With DFT-r2SCAN, we obtain for the (110) face of CrB-type SrGe [Cmcm] (terminated by Sr over Ge) a surface energy of 0.94 J/m2.
With r²SCAN+rVV10, we obtain for the (110) face of BaPdS2 [Cmcm] (terminated by Ba over S) a surface energy of 0.54 J/m2.
Calculations on the (10-10) face of B35 FeGe (terminated by a half-occupied layer of FeGe over Ge) with DFT-r2SCAN yield a surface energy of 1.28 J/m2.
With r²SCAN+rVV10, we obtain for the (011) face of C8H8Cu2N8 [P21/c] (terminated by N over N2H) a surface energy of 0.50 J/m2.
With DFT-r2SCAN, we obtain for the (021) face of CaNi2O3(O2) [Pmmn] (terminated by 2 O over O) a surface energy of 0.71 J/m2.
Calculations on the (101) face of alpha-HIO3 (terminated by O over O) with r²SCAN+rVV10 yield a surface energy of 0.34 J/m2.
With DFT-r2SCAN, we obtain for the (101) face of La3CrN5 [I4/mcm] (terminated by a half-occupied layer of N over N and La) a surface energy of 1.08 J/m2.
Calculations on the (001) face of CaGa4 [C2/m] (terminated by a half-occupied layer of Ca over Ga) with DFT-r2SCAN yield a surface energy of 0.94 J/m2.
Calculations on the (010) face of Y6Ir2O [P21/c] (terminated by 2 Y over Ir) with DFT-r2SCAN yield a surface energy of 1.15 J/m2.
Calculations on the (0001) face of Ba3Si6O12N2 [P-3] (terminated by a half-occupied layer of Ba over Ba and 3 O) with DFT-r2SCAN yield a surface energy of 0.90 J/m2.
With DFT-r2SCAN, we obtain for the (11-2) face of BaPt(PO4)2 [C2/m] (terminated by O over O and O) a surface energy of 0.94 J/m2.
With DFT-r2SCAN, we obtain for the (001) surface of Sc6Ni5 [Immm] (ending in half a plane of Sc2Ni over Sc2Ni and Ni) a surface energy of 1.28 J/m2.
With r²SCAN+rVV10, we obtain for the (01-111) face of Ge2Se3 [R-3m] (terminated by Se over Ge) a surface energy of 0.31 J/m2.
With DFT-r2SCAN, we obtain for the (10-11) face of hexagonal ErH3 (terminated by 2 H over H and Er) a surface energy of 1.17 J/m2.
Calculations on the (0001) surface of Rb2HfF6 [P-3m1] (ending in Rb over 3 F) with DFT-r2SCAN yield a surface energy of 0.21 J/m2.
Calculations on the (101) face of Sm3OsO7 [Cmcm] (terminated by a half-occupied layer of O over O and O) with DFT-r2SCAN yield a surface energy of 1.18 J/m2.